a-ZnSnO3, one H2 molecule, bottleneck geometry for a single cell: centre to nearest atom of the empty glass 1.38 Å, shortest guest–glass separation H···Zn 1.87 Å by rev-vdW-DF2 on r²SCAN+rVV10 geometries (remark: not checked against measurements; a learned potential made the glass; bonds of the glass change; for the intact gas, which may also react with the glass; the gas reacts beyond the saddle; the energy may include a settling of the glass) => barrier to permeation (highest point of the easiest path through the glass, relative to the free gas) 1.65 eV, barrier to diffusion (highest point of the easiest path through the glass, relative to the lowest site) 1.29 eV
a-GeSe2, one H2O molecule, bottleneck geometry for a single cell: centre to nearest atom of the empty glass 1.84 Å, shortest guest–glass separation H···Se 2.30 Å by PBE0-D3(BJ) on r²SCAN+rVV10 geometries (remark: not checked against measurements; a learned potential made the glass; a lower path may be missing) => barrier to permeation (highest point of the easiest path through the glass, relative to the free gas) -0.03 eV, barrier to diffusion (highest point of the easiest path through the glass, relative to the lowest site) 0.47 eV
a-Na2Si2O5, one H2O molecule, at one cell's bottleneck, in a ring of 1 Na, 5 Si and 6 O atoms, centred 2.21 Å from the nearest atom of the undisturbed glass, closest contact H to O 1.58 Å by PBE0-D3(BJ) on r²SCAN+rVV10 geometries (remark: not checked against measurements; a learned potential made the glass; for the intact gas, which may also react with the glass; a lower path may be missing) => barrier to permeation (highest point of the easiest path through the glass, relative to the free gas) 0.12 eV, barrier to diffusion (highest point of the easiest path through the glass, relative to the lowest site) 1.38 eV
amorphous SiO2 of ordinary density, built by bond switching, one NO molecule, at one cell's bottleneck, in a ring of 9 Si and 9 O atoms, centred 2.1 Å from the nearest atom of the undisturbed glass, closest contact N to O 2.42 Å by r²SCAN+rVV10 (remark: not checked against measurements; the glass is a bond-switching model; the search can miss sites where the gas takes an electron or reacts) => barrier to permeation (highest point of the easiest path through the glass, relative to the free gas) 0.64 eV, barrier to diffusion (highest point of the easiest path through the glass, relative to the lowest site) 0.99 eV, zero-point correction to the barrier to permeation 0.05 eV
a-Y2O3, one H2 molecule, at one cell's bottleneck, in a ring of 3 Y and 3 O atoms, centred 1.81 Å from the nearest atom of the undisturbed glass, closest contact H to Y 2.10 Å by r²SCAN+rVV10 (remark: not checked against measurements; a learned potential made the glass; for the intact gas, which may also react with the glass) => barrier to permeation (highest point of the easiest path through the glass, relative to the free gas) 1.55 eV, barrier to diffusion (highest point of the easiest path through the glass, relative to the lowest site) 1.48 eV, zero-point correction to the barrier to permeation 0.22 eV
a-InGaZnO4, one Ne atom by PBE0-D3(BJ) on r²SCAN+rVV10 geometries (remark: not checked against measurements; a learned potential made the glass; in some cells a lower path may be missing, or the top is approximate, as no saddle converged) => barrier to permeation (highest point of the easiest path through the glass, relative to the free gas, median over 5 cells) 2.55 eV, barrier to diffusion (highest point of the easiest path through the glass, relative to the lowest site, median over 5 cells) 2.05 eV
a-SiO_x with x = 1.75 (simulation cell: Si40O70), one HF molecule by r²SCAN+rVV10 (remark: not checked against measurements; the glass is a bond-switching model; in some cells one of the path's saddles is unconfirmed, so the barrier may be too low) => barrier to permeation (highest point of the easiest path through the glass, relative to the free gas, median over 5 cells) 0.07 eV, barrier to permeation with zero-point energy (highest point of the easiest path through the glass, relative to the free gas, median over 5 cells) 0.15 eV, barrier to diffusion (highest point of the easiest path through the glass, relative to the lowest site, median over 5 cells) 0.56 eV, barrier to diffusion with zero-point energy (highest point of the easiest path through the glass, relative to the lowest site, median over 5 cells) 0.56 eV
a-GeS2, one HCl molecule, bottleneck geometry for a single cell: centre to nearest atom of the empty glass 2.37 Å, shortest guest–glass separation H···S 2.01 Å by r²SCAN on r²SCAN+rVV10 geometries (remark: not checked against measurements; a learned potential made the glass; for the intact gas, which may also react with the glass) => barrier to permeation (highest point of the easiest path through the glass, relative to the free gas) 0.59 eV, barrier to diffusion (highest point of the easiest path through the glass, relative to the lowest site) 0.69 eV
amorphous TiSi2O6, one H2O molecule, at one cell's bottleneck, in a ring of 4 Ti, 5 Si and 9 O atoms, centred 1.92 Å from the nearest atom of the undisturbed glass, closest contact H to O 2.21 Å by PBE0-D3(BJ) on r²SCAN+rVV10 geometries (remark: not checked against measurements; a learned potential made the glass; a lower path may be missing) => barrier to permeation (highest point of the easiest path through the glass, relative to the free gas) 0.08 eV, barrier to diffusion (highest point of the easiest path through the glass, relative to the lowest site) 1.40 eV
borosilicate glass (BSG) with 4 B atoms per 15 Si atoms (Si30B8O72 cell), one H2O molecule, bottleneck geometry for a single cell: centre to nearest atom of the empty glass 2.09 Å, shortest guest–glass separation H···O 1.78 Å by r²SCAN+rVV10 (remark: not checked against measurements; the glass is a bond-switching model; what the saddle joins is unconfirmed; the barrier is only a lower bound for its path; a lower path may be missing) => barrier to permeation (highest point of the easiest path through the glass, relative to the free gas) 0.12 eV, barrier to diffusion (highest point of the easiest path through the glass, relative to the lowest site) 0.67 eV, zero-point correction to the barrier to permeation 0.13 eV
a-Y2Si2O7, one He atom, at one cell's bottleneck, in a ring of 2 Y, 2 Si and 4 O atoms, centred 1.67 Å from the nearest atom of the undisturbed glass, closest contact He to O 2.11 Å by r²SCAN on r²SCAN+rVV10 geometries (remark: not checked against measurements; a learned potential made the glass) => barrier to permeation (highest point of the easiest path through the glass, relative to the free gas) 1.38 eV, barrier to diffusion (highest point of the easiest path through the glass, relative to the lowest site) 1.30 eV
a-GeSe, one H2 molecule by PBE0-D3(BJ) on r²SCAN+rVV10 geometries (remark: not checked against measurements; a learned potential made the glass; in some cells the top is approximate, as no saddle converged, or a lower path may be missing) => barrier to permeation (highest point of the easiest path through the glass, relative to the free gas, median over 5 cells) 0.65 eV, barrier to diffusion (highest point of the easiest path through the glass, relative to the lowest site, median over 5 cells) 0.69 eV
amorphous SiO2 (OH/Si = 1/6, modeled as Si36O75H6), one Cl2 molecule, bottleneck geometry for a single cell: centre to nearest atom of the empty glass 2.2 Å, shortest guest–glass separation Cl···H 2.75 Å by r²SCAN+rVV10 (remark: not checked against measurements; the glass is a bond-switching model) => barrier to permeation (highest point of the easiest path through the glass, relative to the free gas) 0.64 eV, barrier to diffusion (highest point of the easiest path through the glass, relative to the lowest site) 1.27 eV, zero-point correction to the barrier to permeation 0.04 eV
a-Al2SiO5, one Kr atom, at one cell's bottleneck, in a ring of 4 Al, 2 Si and 6 O atoms, centred 1.37 Å from the nearest atom of the undisturbed glass, closest contact Kr to Al 2.60 Å by r²SCAN on r²SCAN+rVV10 geometries (remark: not checked against measurements; a learned potential made the glass; bonds of the glass change) => barrier to permeation (highest point of the easiest path through the glass, relative to the free gas) 4.99 eV, barrier to diffusion (highest point of the easiest path through the glass, relative to the lowest site) 4.28 eV
a-GeO2, one H2O molecule, at one cell's bottleneck, in a ring of 9 Ge and 9 O atoms, centred 2.26 Å from the nearest atom of the undisturbed glass, closest contact H to O 1.86 Å by r²SCAN+rVV10 (remark: not checked against measurements; a learned potential made the glass; a lower path may be missing) => barrier to permeation (highest point of the easiest path through the glass, relative to the free gas) -0.19 eV, barrier to diffusion (highest point of the easiest path through the glass, relative to the lowest site) 0.76 eV, zero-point correction to the barrier to permeation 0.11 eV
amorphous Ga2O3, one Ar atom, at one cell's bottleneck, in a ring of 5 Ga and 5 O atoms, centred 1.67 Å from the nearest atom of the undisturbed glass, closest contact Ar to O 2.36 Å by r²SCAN+rVV10 (remark: not checked against measurements; a learned potential made the glass; bonds of the glass change; a lower path may be missing; the top is approximate, as no saddle converged) => barrier to permeation (highest point of the easiest path through the glass, relative to the free gas) 4.70 eV, barrier to diffusion (highest point of the easiest path through the glass, relative to the lowest site) 4.50 eV, zero-point correction to the barrier to permeation 0.04 eV
Si22C22O33H66 supercell representing low-k OSG (SiCOH) with one terminal methyl per Si, one NO molecule, bottleneck geometry for a single cell: centre to nearest atom of the empty glass 1.68 Å, shortest guest–glass separation O···H 2.50 Å by r²SCAN on r²SCAN+rVV10 geometries (remark: not checked against measurements; the glass is a bond-switching model; the search can miss sites where the gas takes an electron or reacts; what the saddle joins is unconfirmed; one of the path's saddles is unconfirmed, so the barrier may be too low; a lower path may be missing; the top is approximate, as no saddle converged) => barrier to permeation (highest point of the easiest path through the glass, relative to the free gas) 0.24 eV, barrier to diffusion (highest point of the easiest path through the glass, relative to the lowest site) 0.34 eV
a-MgAl2O4, one N2 molecule, at one cell's bottleneck, in a ring of 5 Al, 1 Mg and 6 O atoms, centred 1.71 Å from the nearest atom of the undisturbed glass, closest contact N to O 2.21 Å by r²SCAN on r²SCAN+rVV10 geometries (remark: not checked against measurements; a learned potential made the glass; bonds of the glass change; the gas is partly an ion, which semilocal DFT favours; a lower path may be missing) => barrier to permeation (highest point of the easiest path through the glass, relative to the free gas) 4.00 eV, barrier to diffusion (highest point of the easiest path through the glass, relative to the lowest site) 3.02 eV
amorphous Al3O3N, one Ne atom, at one cell's bottleneck, in a ring of 5 Al, 1 N and 4 O atoms, centred 1.61 Å from the nearest atom of the undisturbed glass, closest contact Ne to O 2.12 Å by r²SCAN+rVV10 (remark: not checked against measurements; a learned potential made the glass) => barrier to permeation (highest point of the easiest path through the glass, relative to the free gas) 2.96 eV, barrier to diffusion (highest point of the easiest path through the glass, relative to the lowest site) 2.86 eV, zero-point correction to the barrier to permeation 0.05 eV
a-MgSiO3, one triplet O2 molecule, at one cell's bottleneck, in a ring of 4 Mg, 2 Si and 6 O atoms, centred 1.98 Å from the nearest atom of the undisturbed glass, closest contact O to Mg 2.11 Å by rev-vdW-DF2 on r²SCAN+rVV10 geometries (remark: not checked against measurements; a learned potential made the glass; bonds of the glass change; the search can miss sites where the gas takes an electron or reacts; counted from a lower form of the glass; the gas is partly an ion, which semilocal DFT favours) => barrier to permeation (highest point of the easiest path through the glass, relative to the free gas) 2.25 eV, barrier to diffusion (highest point of the easiest path through the glass, relative to the lowest site) 2.44 eV
hydrogenated amorphous silicon carbonitride (SiCN:H) with 21% H (modelled as Si46N32C26H28), one NH3 molecule, at one cell's bottleneck, in a ring of 10 Si, 6 C and 4 N atoms, centred 1.79 Å from the nearest atom of the undisturbed glass, closest contact H to N 1.85 Å by PBE0-D3(BJ) on r²SCAN+rVV10 geometries (remark: not checked against measurements; the glass is a bond-switching model; for the intact gas, which may also react with the glass) => barrier to permeation (highest point of the easiest path through the glass, relative to the free gas) 0.31 eV
a-ZrSiO4, one Kr atom, at one cell's bottleneck, in a ring of 5 Zr, 4 Si and 9 O atoms, centred 1.84 Å from the nearest atom of the undisturbed glass, closest contact Kr to O 2.63 Å by r²SCAN on r²SCAN+rVV10 geometries (remark: not checked against measurements; a learned potential made the glass; bonds of the glass change) => barrier to permeation (highest point of the easiest path through the glass, relative to the free gas) 2.53 eV, barrier to diffusion (highest point of the easiest path through the glass, relative to the lowest site) 1.66 eV
amorphous La2Si2O7, one Ar atom, at one cell's bottleneck, centred 1.72 Å from the nearest atom of the undisturbed glass, closest contact Ar to O 2.69 Å by PBE0-D3(BJ) on r²SCAN+rVV10 geometries (remark: not checked against measurements; a learned potential made the glass; bonds of the glass change; what the saddle joins is unconfirmed; the top is approximate, as no saddle converged) => barrier to permeation (highest point of the easiest path through the glass, relative to the free gas) 2.94 eV, barrier to diffusion (highest point of the easiest path through the glass, relative to the lowest site) 3.00 eV
a-LaAlO3, one Kr atom, at one cell's bottleneck, in a ring of 5 Al and 5 O atoms, centred 1.62 Å from the nearest atom of the undisturbed glass, closest contact Kr to O 2.56 Å by PBE0-D3(BJ) on r²SCAN+rVV10 geometries (remark: not checked against measurements; a learned potential made the glass; bonds of the glass change; a lower path may be missing) => barrier to permeation (highest point of the easiest path through the glass, relative to the free gas) 4.39 eV